Computed values

Crystal & Case & Theory & Remark & ΔE relative to the polar Pca2_1 film [meV per formula unit] \\
\hline
monoclinic (P21/c) Hf0.5Zr0.5O2 with Ce on 6.25% of the cation sites & clamped to the polar phase's (111) plane at +3% biaxial strain, in its own lowest orientation, one quasi-random Hf15Zr15Ce2O64 cell & LDA & not checked against measurements & -44.1 \\
Ge-doped t-Hf$_{0.5}$Zr$_{0.5}$O$_{2}$ (P42/nmc, 6.25% Ge on cation sites) & coherent with the (001) plane of the polar phase at -3% biaxial strain, in its own most stable orientation, one SQS supercell (Hf$_{15}$Zr$_{15}$Ge$_{2}$O$_{64}$) & PBEsol & the same calculation in r2SCAN+rVV10 missed its lab check; the tetragonal cell is distorted, and is tetragonal only on average & -31.1 \\
vacancy-compensated Gd-doped Pca2₁ ZrO$_{2}$, Gd on 6.25% of cation sites and vacancies on 1.56% of O sites & coherent with the (111) plane of the polar phase at +1% biaxial strain, in its own most stable orientation, one SQS supercell (Zr$_{30}$Gd$_{2}$O$_{63}$) & r2SCAN+rVV10 & not checked against measurements & 0.0 \\
monoclinic (P21/c) ZrO2 & clamped to the polar phase's (111) plane at +3% biaxial strain, in its own lowest orientation & HSE06 on r2SCAN+rVV10 geometries & not checked against measurements & -51.0 \\
Ce-doped polar orthorhombic HfO$_{2}$ (Pca2₁) with Ce on 6.25% of cation sites & coherent with the (111) plane of the polar phase at +1% biaxial strain, in its own most stable orientation, one SQS supercell (Hf$_{30}$Ce$_{2}$O$_{64}$) & r2SCAN & not checked against measurements & 0.0 \\
vacancy-compensated Ca-doped Pca2₁ ZrO$_{2}$, Ca on 3.12% of cation sites and vacancies on 1.56% of O sites & coherent with the (111) plane of the polar phase at +2% biaxial strain, in its own most stable orientation, one SQS supercell (Zr$_{31}$CaO$_{63}$) & r2SCAN+rVV10 & not checked against measurements & 0.0 \\
Hf$_{0.5}$Zr$_{0.5}$O$_{2}$ + 3.12 at.% Ca (cation basis), orthorhombic Pbca, antipolar, with 1.56% of O sites empty to balance the dopant charge & coherent with the (111) plane of the polar phase at -3% biaxial strain, in its own most stable orientation, one SQS supercell (Zr$_{16}$Hf$_{15}$CaO$_{63}$) & LDA & not checked against measurements & -23.3 \\
vacancy-compensated Mg-doped Pca2₁ ZrO$_{2}$, Mg on 3.12% of cation sites and vacancies on 1.56% of O sites & coherent with the (001) plane of the polar phase at +3% biaxial strain, in its own most stable orientation, one SQS supercell (Zr$_{31}$MgO$_{63}$) & LDA & not checked against measurements & -21.4 \\
P21/c Hf$_{0.5}$Zr$_{0.5}$O$_{2}$ with 3.12% of the cations replaced by Mg, charge-balanced by O vacancies at 1.56% site concentration & coherent with the (001) plane of the polar phase at -1% biaxial strain, in its own most stable orientation, one SQS supercell (Zr$_{16}$Hf$_{15}$MgO$_{63}$) & r2SCAN & not checked against measurements & -43.2 \\
monoclinic (P21/c) Hf0.5Zr0.5O2 with Y on 6.25% of the cation sites and compensating vacancies on 1.56% of the O sites & clamped to the polar phase's (001) plane at +1% biaxial strain, in its own lowest orientation, one quasi-random Hf15Zr15Y2O63 cell & HSE06 on r2SCAN+rVV10 geometries & not checked against measurements & -49.5 \\
t-Hf$_{0.5}$Zr$_{0.5}$O$_{2}$:Ga (P42/nmc) with 6.25% Ga on the cation sublattice and 1.56% charge-compensating V_O on the O sublattice & coherent with the (001) plane of the polar phase at -2% biaxial strain, in its own most stable orientation, one SQS supercell (Hf$_{15}$Zr$_{15}$Ga$_{2}$O$_{63}$) & r2SCAN & the same calculation in r2SCAN+rVV10 missed its lab check; the tetragonal cell is distorted, and is tetragonal only on average & 6.8 \\
tetragonal HfO$_{2}$ (P42/nmc) & film constrained in plane to the (001) net of the polar phase, biaxially strained by -3%, in its own energetically favored orientation & HSE06 on r2SCAN+rVV10 geometries & the same calculation in r2SCAN+rVV10 missed its lab check & 32.7 \\
HfO$_{2}$ + 3.12 at.% Ca (cation basis), orthorhombic Pbca, antipolar, with 1.56% of O sites empty to balance the dopant charge & coherent with the (001) plane of the polar phase at -3% biaxial strain, in its own most stable orientation, one SQS supercell (Hf$_{31}$CaO$_{63}$) & HSE06 on r2SCAN+rVV10 geometries & not checked against measurements & -96.8 \\
Ce-doped t-ZrO$_{2}$ (P42/nmc, 6.25% Ce on cation sites) & coherent with the (111) plane of the polar phase at -2% biaxial strain, in its own most stable orientation, one SQS supercell (Zr$_{30}$Ce$_{2}$O$_{64}$) & HSE06 on r2SCAN+rVV10 geometries & the same calculation in r2SCAN+rVV10 missed its lab check & 4.7 \\
polar orthorhombic (Pca21) HfO2 with Al on 6.25% of the cation sites and compensating vacancies on 1.56% of the O sites & clamped to the polar phase's (001) plane at +2% biaxial strain, in its own lowest orientation, one quasi-random Hf30Al2O63 cell & HSE06 on r2SCAN+rVV10 geometries & not checked against measurements & -10.5 \\
non-polar Pbcn phase of Hf$_{0.5}$Zr$_{0.5}$O$_{2}$ with 6.25% of the cations replaced by Ti & coherent with the (001) plane of the polar phase at -1% biaxial strain, in its own most stable orientation, one SQS supercell (Hf$_{15}$Zr$_{15}$Ti$_{2}$O$_{64}$) & r2SCAN & not checked against measurements & 19.7 \\